Simulation summary

Within r²SCAN, substitutional rhenium on an copper site in a-Cu50Ta50 (mean over sites) (remark: this method missed its lab check; a learned potential made the glass; only 2 sites gave a value; sites were chosen for an easy hop of the host's atom) is found to have a Q − Q_self for the vacancy hop, with Cu as the self-diffusing atom (barrier difference less binding) of 0.00 eV.